Simulation summary

Formula & System & Method & Remark & U_eff [eV] \\
\hline
N occupying the oxygen site in amorphous 2:2:1 In-Ga-Zn oxide & at an O site with original bond lengths of 1.86 and 1.92 Å (Ga–O) and 2.17 Å (In–O) & HSE06 & a learned potential made the glass; not checked against measurements, and a related check on crystals missed; a single hole may be bound too weakly; one site in one model & -0.19 \\